Y4Mg3 (I4/mmm)
functional: r²SCAN
perceptual lightness L*: 81
CIELAB a*: -4
yellowness (b*): -3
CIELAB chroma C*: 4

C5H6MnN2O6 (P2_1/c)
functional: r2SCAN+U+rVV10
average Mn Bader charge: 1.61 e
average C Bader charge: 0.90 e
average O Bader charge: -1.29 e
average N Bader charge: -0.79 e
average H Bader charge: 0.54 e

NaAgRe2O8 (C2/m)
functional: r2SCAN + spin-orbit coupling
spin-splitting energy ΔE (VB): 0.00 meV
valence-band linear Rashba/Dresselhaus spin-splitting coefficient: 0.00 eV Å
spin splitting Δ_CB: 0.00 meV
conduction-band spin-splitting coefficient α: 0.00 eV Å

Nb2NiAu (P4/mmm)
functional: r²SCAN
volume per atom: 15.7 Å^3/atom